Computed values

1. TiVO₄ in #119, at 8 GPa: DFT (PBE) D(E) averaged from about 0.2 eV below to about 0.2 eV above EF 0.482 states/eV per atom, spin polarisation near the Fermi level 93.43 %, maximum spin magnetic moment on a single atom 1.071 Bohr magnetons
2. NbSiC2 in P3m1: DFT (LDA) D(E) averaged from about 0.2 eV below to about 0.2 eV above EF 0.597 states/eV per atom, mean Fermi speed 3.018 10⁵ m/s
3. HfTi3Si4 in Pmm2: DFT (LDA) D(E) averaged from about 0.2 eV below to about 0.2 eV above EF 0.554 states/eV per atom
4. TiTaC₂ in #59, +4.5% shear strain between [001] and [100]: r2SCAN+rVV10 D(E) averaged from about 0.2 eV below to about 0.2 eV above EF 0.285 states/eV per atom, E(ε) − E(0) 17.36 meV atom⁻¹, σ_shear 11.59 GPa